DFT results

PbMn19O20 (I4/m) / r2SCAN+U / heat of formation: -1.89 eV per atom
Ti₂TlCBi₂ (P6₃/mmc) / r2SCAN / heat of formation: -0.43 eV per atom
CuFe₂O₂Cl₄ (P4₂/m) / r2SCAN+rVV10 / heat of formation: -1.21 eV per atom
VCoNi₅ (Cm) / r2SCAN / heat of formation: -0.06 eV per atom
GdTe₂ (gadolinium ditelluride) (Immm) / r2SCAN / heat of formation: -1.37 eV per atom
ScBC₃ (Pbam) / PBE / heat of formation: -0.29 eV per atom
NpCu₂Si₂ (I4/mmm) / r2SCAN / heat of formation: -0.51 eV per atom
CsCu₂AuTe₂ (C2/m) / r2SCAN+rVV10 / heat of formation: -0.40 eV per atom
K₂Au₂TeS (P6̄2m) / PBE / heat of formation: -0.68 eV per atom
CaLa₂Os (Pnma) / r2SCAN / heat of formation: -0.09 eV per atom
LaBiS3 (Pnma) / HSE06+D3 / heat of formation: -1.43 eV per atom
CsZrBr₃ (P6̄m2) / r2SCAN+rVV10 / heat of formation: -1.65 eV per atom
Ag₂HgO₂ (C2/c), non-spin-polarized / r2SCAN+rVV10 / heat of formation: -0.19 eV per atom
RbCu₄S₃ (P4/mmm) / r2SCAN / heat of formation: -0.52 eV per atom
AsOCl₃ (P2₁/m) / r2SCAN+D4 / heat of formation: -0.79 eV per atom
La₂VTcO₆ (P2₁/c) / r2SCAN / heat of formation: -2.96 eV per atom
Ba3La2Al2O7(O2)2 (I4mm) / r2SCAN / heat of formation: -2.98 eV per atom
Mg(OH)₂·H₂O (C2) / r2SCAN+D3 / heat of formation: -1.55 eV per atom
AuOCl (gold oxychloride) (Pmmn) / optB86b-vdW / heat of formation: -0.07 eV per atom
GdNbH8 (C2/c) / r2SCAN / heat of formation: -0.23 eV per atom
Hf₅Sn₂Se₁₂ (C2/m) / r2SCAN+rVV10 / heat of formation: -1.25 eV per atom
Ag3SiF7 (Cm) / HSE06 / heat of formation: -2.13 eV per atom
Fe3Te (P4/nmm) / r2SCAN+rVV10 / heat of formation: 0.04 eV per atom
TlPbO₂Cl (P2₁/m) / HSE06 / heat of formation: -0.88 eV per atom